Computed values

Q: What does HSE give for neutral hydrogen at an interstitial site (H(i)) in Y8Si3Te3Se (space group #166) (30-atom cell, from the pure elements) (remark: doubtful: it includes the strain energy of another functional's geometry)?
A: The formation energy E_f is -0.52 eV.

Task: estimate the r2SCAN+D3(BJ) result for a neutral platinum-site vacancy (V(Pt)) in PtSnSSe3 (space group #156) (24-atom cell, from the pure elements).
Answer: formation energy E_f 3.72 eV

Task: estimate the GGA-PBEsol result for a neutral rhodium-site vacancy (V(Rh)) in Bi2Rh3S2 (space group #166) (28-atom cell, from the pure elements).
Answer: formation energy E_f 0.31 eV

Q: What does r2SCAN+SOC give for a neutral zinc-site vacancy (V(Zn)) (site 3 of 4) in Zn8IrMg3 (space group #156) (36-atom cell, from the pure elements) (remark: doubtful: it includes the strain energy of another functional's geometry)?
A: The formation energy E_f is 0.35 eV.

Task: estimate the DFT-LDA result for a neutral silver-site vacancy (V(Ag)) in BiAgSBr2 (space group #63) (30-atom cell, from the pure elements) (remark: doubtful: it includes the strain energy of another functional's geometry).
Answer: formation energy E_f 0.67 eV

Task: estimate the GGA-PBEsol result for a neutral Zn vacancy (site 4 of 4) in Cd2Zn4S5Se (space group Cm) (36-atom cell, from the pure elements).
Answer: formation energy E_f 3.40 eV

Q: What does GGA-PBEsol give for a neutral copper-site vacancy (V(Cu)) in Cu3Ba4O6Se (space group #229) (28-atom cell, from the pure elements)?
A: The formation energy E_f is 1.52 eV.

Task: estimate the DFT-LDA result for a neutral yttrium-site vacancy (V(Y)) in YCa3 (space group #129) (32-atom cell, Ca-rich).
Answer: formation energy E_f 2.14 eV

Task: estimate the GGA-PBEsol result for a neutral zinc-site vacancy (V(Zn)) in ZnCdLa2As2O2 (space group #115) (32-atom cell, from the pure elements) (remark: doubtful).
Answer: formation energy E_f 1.17 eV

Q: What does optB88-vdW give for a neutral germanium-site vacancy (V(Ge)) in IrGeP (space group #31) (24-atom cell, from the pure elements) (remark: doubtful: it includes the strain energy of another functional's geometry)?
A: The formation energy E_f is 2.45 eV.

Q: What does BEEF-vdW give for a neutral native calcium interstitial (Ca(i)) in Al2Pt3Ca (space group #191) (36-atom cell, from the pure elements) (remark: doubtful: it includes the strain energy of another functional's geometry)?
A: The formation energy E_f is 0.80 eV.

Task: estimate the OFR2 result for a neutral aluminum-site vacancy (V(Al)) (next to 4 P) in Al2GaP2Sb (space group #44) (30-atom cell, from the pure elements) (remark: doubtful: it includes the strain energy of another functional's geometry).
Answer: formation energy E_f 4.28 eV

Q: What does GGA-PBEsol give for a neutral Mg-on-Cd antisite (next to 3 S and 1 Se) in MgCd4S3Se2 (space group P1) (30-atom cell, from the pure elements)?
A: The formation energy E_f is -1.45 eV.

Task: estimate the PET-OMat-S (machine-learned potential) result for a neutral native indium interstitial (In(i)) in In2AgAu2 (space group #59) (30-atom cell, from the pure elements).
Answer: formation energy E_f 0.57 eV

Task: estimate the rVV10 result for neutral hydrogen at an interstitial site (H(i)) in VTiZr2S8 (space group #164) (36-atom cell, from the pure elements) (remark: doubtful: the cells may differ in a second way, such as a distortion that only some of them made, so their differences needn't come from the stated change).
Answer: formation energy E_f 1.21 eV

Q: What does r2SCAN+rVV10 give for a neutral palladium-site vacancy (V(Pd)) in Pd4Pt2Y2B (space group #139) (36-atom cell, from the pure elements)?
A: The formation energy E_f is 1.53 eV.

Q: What does HSE give for neutral antisite gold on the lanthanum sublattice (Au(La)) (site 1 of 3) in AuRh2La5 (space group #69) (32-atom cell, from the pure elements) (remark: doubtful: it includes the strain energy of another functional's geometry)?
A: The formation energy E_f is -1.75 eV.

Q: What does MS-B86bl give for neutral antisite ruthenium on the phosphorus sublattice (Ru(P)) in Ru2YbP2 (space group #139) (25-atom cell, from the pure elements) (remark: doubtful: it includes the strain energy of another functional's geometry)?
A: The formation energy E_f is 3.57 eV.

Q: What does r²SCAN give for neutral antisite tantalum on the molybdenum sublattice (Ta(Mo)) in a sheet of MoTaSe4 (36-atom cell, from the pure elements)?
A: The formation energy E_f is -0.79 eV.

Task: estimate the GGA-PBEsol result for neutral antisite rhodium on the yttrium sublattice (Rh(Y)) (site 1 of 2) in Zn2RhIr2Y3Mg (space group #38) (36-atom cell, from the pure elements).
Answer: formation energy E_f 2.64 eV

Task: estimate the r²SCAN result for neutral antisite zinc on the cadmium sublattice (Zn(Cd)) (site 1 of 2) in Zn3Cd2MgS6 (space group #8) (36-atom cell, from the pure elements).
Answer: formation energy E_f -0.38 eV

Task: estimate the PET-OMAD-S (machine-learned potential) result for a neutral Sb vacancy (site 3 of 3) in Al4PSb3 (space group R3m) (32-atom cell, from the pure elements).
Answer: formation energy E_f 3.08 eV

Task: estimate the SG4 result for neutral antisite yttrium on the scandium sublattice (Y(Sc)) in CuAgScY (space group #99) (32-atom cell, from the pure elements) (remark: doubtful: it includes the strain energy of another functional's geometry).
Answer: formation energy E_f 0.00 eV

Task: estimate the r²SCAN result for a neutral Y-on-Sb antisite in YGa2Sb (space group P4/mmm) (32-atom cell, from the pure elements).
Answer: formation energy E_f 0.40 eV